We ran DFT (r2SCAN) on F at the Σ13(510)[001] symmetric tilt GB in bcc Mo (interstitial solute, areal density 1.32 nm⁻²) and found that its min. F-Mo interatomic distance, d_min is 2.12 Å, its fluorine solute charge by Bader partitioning is -0.82 e and its extra boundary-normal displacement of the grains compared with the clean boundary (positive = expansion) is 0.17 Å.